Simulation summary

r2SCAN+U run on tavorite-type NaFe(SO₄)F finished: S–O nearest-neighbor distance = 1.48 Å, Fe–F nearest-neighbor distance = 1.96 Å, Na–F nearest-neighbor distance = 2.19 Å
r2SCAN+U run on manganese metagermanate (MnGeO₃) (space group C2/c) finished: Ge–O nearest-neighbor distance = 1.72 Å, Mn–O nearest-neighbor distance = 2.09 Å
r2SCAN run on Ba₃MgRhO₆ (space group R3̄c) finished: Rh–O nearest-neighbor distance = 2.03 Å, Mg–O nearest-neighbor distance = 2.18 Å, Ba–O nearest-neighbor distance = 2.64 Å
r2SCAN run on KYb(CO₃)₂ (space group C2/c) finished: C–O nearest-neighbor distance = 1.26 Å, Yb–O nearest-neighbor distance = 2.25 Å, K–O nearest-neighbor distance = 2.75 Å
r2SCAN+rVV10 run on Ba2ZrTe2S2 (space group I4/mmm) finished: Zr–S nearest-neighbor distance = 2.51 Å, Zr–Te nearest-neighbor distance = 2.93 Å, Ba–S nearest-neighbor distance = 3.39 Å
r2SCAN+U run on GaV₃O₈ (space group Cm) finished: V–O nearest-neighbor distance = 1.66 Å, Ga–O nearest-neighbor distance = 1.89 Å
r2SCAN+U run on CaNi2F6 (space group P-31m) finished: Ni–F nearest-neighbor distance = 2.01 Å, Ca–F nearest-neighbor distance = 2.28 Å
r2SCAN+U+rVV10 run on Cs₆Fe₂O₅ (space group C2/m) finished: Fe–O nearest-neighbor distance = 1.87 Å, Cs–O nearest-neighbor distance = 2.86 Å
r2SCAN run on hexagonal rubidium zinc fluoride (space group P6₃/mmc) finished: Zn–F nearest-neighbor distance = 2.01 Å, Rb–F nearest-neighbor distance = 2.90 Å
r2SCAN run on Li₂CeP₂ (space group P3̄m1) finished: Li–P nearest-neighbor distance = 2.59 Å, Ce–P nearest-neighbor distance = 2.85 Å
r2SCAN+rVV10 run on trigonal GST-427 finished: Ge–Te nearest-neighbor distance = 2.96 Å, Sb–Te nearest-neighbor distance = 2.98 Å
r2SCAN run on Sc₁₁Nb₃O₂₄ (space group P1) finished: Nb–O nearest-neighbor distance = 1.93 Å, Sc–O nearest-neighbor distance = 2.01 Å
r2SCAN+rVV10 run on arsenic(III) selenide (As₂Se₃) (space group Pnma) finished: As–Se nearest-neighbor distance = 2.39 Å
r2SCAN run on Er2Cu(SO4)2(TeO3)2 (space group P-1) finished: S–O nearest-neighbor distance = 1.46 Å, Te–O nearest-neighbor distance = 1.88 Å, Cu–O nearest-neighbor distance = 1.94 Å, Er–O nearest-neighbor distance = 2.24 Å
r2SCAN run on strontium hydroxide chloride (Sr(OH)Cl) (space group P6₃mc) finished: O–H nearest-neighbor distance = 0.97 Å, Sr–O nearest-neighbor distance = 2.49 Å, H–Cl nearest-neighbor distance = 2.82 Å
r2SCAN run on Cs₂Sr₂(CO₃)₃ (space group I2₁3) finished: C–O nearest-neighbor distance = 1.29 Å, Sr–O nearest-neighbor distance = 2.57 Å, Cs–O nearest-neighbor distance = 3.02 Å
r2SCAN+rVV10 run on NbV₃O₁₀ (space group P4̄m2) finished: V–O nearest-neighbor distance = 1.59 Å, Nb–O nearest-neighbor distance = 1.84 Å
r2SCAN run on Sr₂ZnSnO₅ (space group Cmc2₁) finished: Zn–O nearest-neighbor distance = 1.88 Å, Sn–O nearest-neighbor distance = 2.03 Å, Sr–O nearest-neighbor distance = 2.46 Å
r2SCAN+rVV10 run on Ba₂SnTe₂S₂ (space group P2₁/m) finished: Sn–S nearest-neighbor distance = 2.42 Å, Sn–Te nearest-neighbor distance = 2.71 Å, Ba–S nearest-neighbor distance = 3.20 Å
r2SCAN+U run on LiFeGe₂O₆ (space group C2/c) finished: Ge–O nearest-neighbor distance = 1.72 Å, Fe–O nearest-neighbor distance = 1.94 Å, Li–O nearest-neighbor distance = 2.08 Å
r2SCAN run on Na₅InS₄ (space group P2₁/m) finished: In–S nearest-neighbor distance = 2.47 Å, Na–S nearest-neighbor distance = 2.69 Å
r2SCAN run on thallium indium disulfide (TlInS₂) (space group R3̄m) finished: In–S nearest-neighbor distance = 2.66 Å, Tl–S nearest-neighbor distance = 3.21 Å
r2SCAN run on Li₂SrNiH₆ (space group C2/m) finished: Ni–H nearest-neighbor distance = 1.51 Å, Li–H nearest-neighbor distance = 1.81 Å, Sr–H nearest-neighbor distance = 2.46 Å
r2SCAN run on AgCu2PSe4 (space group I-42m) finished: P–Se nearest-neighbor distance = 2.26 Å, Cu–Se nearest-neighbor distance = 2.40 Å, Ag–Se nearest-neighbor distance = 2.65 Å
r2SCAN+rVV10 run on cesium nonachlorodithallate(III) (Cs₃Tl₂Cl₉) (space group R3̄c) finished: Tl–Cl nearest-neighbor distance = 2.51 Å, Cs–Cl nearest-neighbor distance = 3.61 Å
r2SCAN run on Ba(AsF₆)F (space group P1̄) finished: As–F nearest-neighbor distance = 1.73 Å, Ba–F nearest-neighbor distance = 2.54 Å
r2SCAN run on ordered Sr₀.₂₅Ca₀.₇₅O (space group Pm3̄m) finished: Ca–O nearest-neighbor distance = 2.45 Å, Sr–O nearest-neighbor distance = 2.45 Å
r2SCAN run on BiCuO₂ (space group C2/m) finished: Cu–O nearest-neighbor distance = 1.80 Å, Bi–O nearest-neighbor distance = 2.16 Å
r2SCAN run on Ho2Sn2O7 (space group Fd-3m) finished: Sn–O nearest-neighbor distance = 2.05 Å, Ho–O nearest-neighbor distance = 2.24 Å
r2SCAN run on B2 PdCu finished: Pd–Cu nearest-neighbor distance = 2.58 Å
r2SCAN run on BaSn₂F₆ (space group C2/c) finished: Sn–F nearest-neighbor distance = 2.07 Å, Ba–F nearest-neighbor distance = 2.65 Å
r2SCAN run on Ag6MgF8 (space group R-3) finished: Mg–F nearest-neighbor distance = 1.98 Å, Ag–F nearest-neighbor distance = 2.37 Å